compound; space group; system; method; remark; result
Ga4AlAsSb4; #44; neutral As antisite on the Ga site (site 2 of 4), 50 atoms per supercell; TASK; -; "theoretical largest gap near E_F 0.380 eV; theoretical gap between the highest occupied and lowest unoccupied levels 0.380 eV"
GaAlS3; -; freestanding sheet; HSE12s; -; "theoretical largest gap near E_F 3.998 eV; theoretical gap between the highest occupied and lowest unoccupied levels 3.998 eV"
Ta7NbC4; Pm; -; PBEsol; -; "aggregate compressional wave velocity V_P 5.764 km/s; polycrystalline transverse sound velocity 3.274 km/s; elastic-constant Debye temperature T_D 453.9 K"
Co6BSn2; Fm-3m; (111) surface, 4.3 Å film; r2SCAN+rVV10; -; magnetization M 1.1 μB per atom
PdCu5Zn6; #12; Li-for-Zn substitution (next to 6 Cu, 2 Pd and 4 Zn), 1 in every 18 substituted; LDA; -; density of states within about 0.4 eV of the Fermi energy 0.289 states/eV per atom
CaAu2Ge2; #139; As-for-Ge substitution, 1 in every 10 substituted; vdW-DF3-opt2; -; substitutional energy 0.1 eV
Ag4CdGe2S7; #9; -; optB86b-vdW; doubtful: it includes the strain energy of another functional's geometry; E_f -0.3 eV atom⁻¹
ScHfCuGa; #216; neutral Hf monovacancy, 32 atoms per supercell; r2SCAN; -; DOS spin polarization near E_F 6.45 %